- hexagonal ReCo3 [P6_3/mmc, No. 194], using the ReIr3 cell parameters: DFT-PBEsol bulk modulus 36 GPa
- Pb4SSe2Te [F222], +1.5% biaxial strain in the (110) plane: DFT-PBEsol (remark: doubtful: it relaxed to a cell whose proportions differ from the given one's by over 8%) volume per atom 29.7 Å^3/atom
- monoclinic CCl4 [C2/c, No. 15], at p = 8 GPa: r²SCAN+D3(BJ) calculated bandgap 4.11 eV
- orthorhombic tridymite (SiO2) [C222_1, No. 20], +1% uniaxial deformation along [100]: WC strain energy per atom 0.178 meV per atom, uniaxial tensile stress (negative in compression) 0.515 GPa
- monoclinic TaV2Rh3Ni6 [C2/m, No. 12], +3% equibiaxial strain in (100): DFT-r2SCAN density of states N(E) averaged over approximately E_F ± 0.4 eV 0.919 states/eV per atom, average in-plane normal stress (+ tensile, − compressive) 12.54 GPa
- orthorhombic Sc3Hf2NbIr6 [Cmmm, No. 65]: r²SCAN+SOC formation energy per atom -0.94 eV per atom
- rhombohedral Mg4PdHg2 [R-3m, No. 166]: HISS (remark: without LO-TO splitting) maximum zone-center phonon frequency (no LO-TO splitting) 247 1/cm
- Na2ScSbS4 [P2/m]: DFT-PBEsol elastic-constant Debye temperature T_D 368.4 K
- tetragonal Co2WGe3 [P-4m2, No. 115], using the Co2WSi3 cell parameters: MACE-MPA-0 (machine-learned potential) c44 47.19 GPa, Poisson's ratio (Hill) 0.398, v_L (polycrystal) 5.800 km/s, isotropic aggregate V_S 2.388 km/s, elastic-constant Debye temperature T_D 335.6 K
- TmMn2Ge2 [I4/mmm], +1.5% biaxial strain in the (110) plane: PBEsol+DMFT (remark: 4f levels left out) calculated bandgap 0.00 eV
- triclinic C16H12N8Se2 [P-1, No. 2]: HSE06+D3 (remark: doubtful) CBM effective mass 5.10 m_e
- tetragonal BaAu2AlSn [P4/nmm, No. 129]: TM density of states N(E) averaged over approximately E_F ± 0.2 eV 0.570 states/eV per atom
- orthorhombic V5Ir [Cmmm, No. 65], at p = 2 GPa: DFT-r2SCAN reflectivity R(λ = 589 nm) 62.20 %, n at 589 nm 3.450, extinction coefficient at 589 nm 4.087, n at 193 nm 1.036, extinction coefficient at 193 nm 2.580
- tetragonal Ce2ZnNiN [P4/mmm, No. 123]: MACE-MPA-0 (machine-learned potential) (remark: without LO-TO splitting) maximum zone-center phonon frequency (no LO-TO splitting) 473 1/cm
- orthorhombic VNb [Pmm2, No. 25]: AM05 density of states N(E) averaged over approximately E_F ± 0.2 eV 1.593 states/eV per atom
- tetragonal Ni3Cd [I4/mmm, No. 139], FM: AM05 density of states N(E) averaged over approximately E_F ± 0.4 eV 1.410 states/eV per atom, spin polarisation near the Fermi level -31.17 %, maximum local spin moment 0.306 μB
- cubic RhIn2 [Fm-3m, No. 225]: AM05 density of states N(E) averaged over approximately E_F ± 0.2 eV 0.511 states/eV per atom, average v_F 8.509 10⁵ m/s, arithmetic mean of the Voigt and Reuss shear moduli 31.97 GPa, Young's modulus E in the Hill approximation 87.22 GPa, c11 148.9 GPa, c12 85.94 GPa
- Ba2HfOS3 [Immm]: DFT-r2SCAN arithmetic mean of the Voigt and Reuss shear moduli 39.31 GPa, Young's modulus E in the Hill approximation 100.4 GPa, Poisson's ratio (Hill) 0.277, v_L (polycrystal) 4.788 km/s, isotropic aggregate V_S 2.659 km/s
- rhombohedral Cu4In3Sn3Sb2 [R3m, No. 160], using the Au4In3Sn3Sb2 cell parameters: HSE03 density of states N(E) averaged over approximately E_F ± 0.4 eV 0.413 states/eV per atom
- monoclinic Mo2SnSe6 [Cm, No. 8], -0.8% equibiaxial strain in (001): rev-vdW-DF2 volume per atom 22.2 Å^3/atom
- orthorhombic MgYNO [Pca2_1, No. 29]: SevenNet-0 (machine-learned potential) (remark: without LO-TO splitting) maximum zone-center phonon frequency (no LO-TO splitting) 551 1/cm
- trigonal HgPbF6 [P-3, No. 147]: SevenNet-0 (machine-learned potential) (remark: without LO-TO splitting) maximum zone-center phonon frequency (no LO-TO splitting) 481 1/cm
- Y2CoMnCSi2 [Cm]: PET-OMat-S (machine-learned potential) formation energy per atom -0.72 eV per atom
- tetragonal Au4MnTe4 [I-42m, No. 121]: DFT-PBEsol volume per atom 26.6 Å^3/atom